Simulation summary

At the GGA-PBE level, a hexagonal Mn3 Sn1(0001) slab [P6_3/mmc, #194] (d_slab = 6.4 Å) shows a work function φ of 4.19 eV. At the GGA-PBEsol level, the (001) surface of TaGe2 [Fddd] (6.7 Å film) shows a work function φ of 4.43 eV.